Compound & Space group & System & Method & Remark & Result & expt. \\
\hline
Sr$_{4}$O$_{3}$F$_{2}$ & C2/m, no. 12 & - & PET-OMAD-S (machine-learned potential) & - & arithmetic mean of the Voigt and Reuss shear moduli 31.43 GPa; VRH Young's modulus 81.23 GPa; ν$_{H}$ 0.292; polycrystalline longitudinal elastic wave velocity v$_{l}$ 4.967 km s⁻¹; transverse wave speed c$_{T}$ in a polycrystalline solid 2.692 km s⁻¹; Debye temperature from elastic constants 337.7 K & - \\
BaPbSO$_{6}$ & P312, no. 149 & - & DFT (LDA) & - & computed bandgap energy 1.58 eV & - \\
InAlN$_{2}$ & P3m1, no. 156 & - & DFT-PBEsol & - & min. optical phonon freq. at Γ (imag. as negative) 142.6 cm-1; κ$_{l}$,avg (300 K) 90.12 W m⁻¹ K⁻¹; basal-plane (⊥ c) lattice thermal conductivity at T = 300 K 98.73 W m⁻¹ K⁻¹; lattice thermal conductivity κ$_{L}$ along c at 300 K 72.90 W m⁻¹ K⁻¹; κ$_{l}$,avg (300 K, no isotope scattering) 91.06 W m⁻¹ K⁻¹ & - \\
ZrTi$_{4}$C$_{5}$ & I4/m, no. 87 & - & DFT-PBEsol & - & min. optical phonon freq. at Γ (imag. as negative) 266.9 cm-1; phonon-limited basal-plane resistivity at 300 K 16.06 μΩ cm; c-axis resistivity due to electron-phonon scattering at 300 K 16.36 μΩ cm; electron-phonon coupling parameter 0.211; electron mean free path (EMFP) at 300 K 18.52 nm & - \\
HgIn4P4Se & R3m & - & MACE-MPA-0 (machine-learned potential) & - & formation energy from the elements -0.23 eV/atom & - \\
CoCuAl$_{2}$ & Fm-3m, no. 225 & - & optB88-vdW & - & volume per atom 12.6 A^3/atom & - \\
Ag$_{2}$S$_{3}$ & Fdd2, no. 43 & - & PBE0-1/3 & - & computed bandgap energy 3.27 eV & - \\
CaSn$_{3}$PbS$_{5}$ & Imm2, no. 44 & - & DFT-HSE06 & - & volume per atom 24.9 A^3/atom & - \\
Li$_{2}$MnSnSe$_{4}$ & I-4, no. 82 & - & SevenNet-l3i5 (machine-learned potential) & - & bulk elastic modulus 31 GPa & - \\
Cu3Zn & P4/mmm & - & SOGGA11 & - & in-plane ρλ product 7.434 10⁻¹⁶ Ω m²; c-axis resistivity–mean free path product 8.255 10⁻¹⁶ Ω m² & - \\
AuAl & Pnma, no. 62 & - & DFT-HSE06 & without LO-TO splitting & highest-frequency Γ mode without LO–TO splitting 348 cm-1 & - \\
CuHf$_{2}$Sb$_{3}$ & P-4m2, no. 115 & - & rSCAN & doubtful: it includes the strain energy of another functional's geometry & formation energy from the elements -0.40 eV/atom & - \\
YAlN$_{2}$ & P3m1, no. 156 & - & DD-RSH-CAM & - & computed direct band gap 3.870 eV & - \\
BaSrPdAl & R3m, no. 160 & - & DFT-r2SCAN & - & formation energy from the elements -0.48 eV/atom & - \\
Mg$_{3}$ZnSe$_{4}$ & R-3m, no. 166 & at 2.5 GPa & DFT-r2SCAN & - & volume per atom 19.4 A^3/atom & - \\
MgTiO$_{3}$ (magnesium titanium trioxide) & C2/m, no. 12 & lattice fixed to that of MgSiO$_{3}$ & AM05 & - & computed direct band gap 3.861 eV & unstrained MgTiO3 (R-3): band gap 3.7 eV (298 K) \\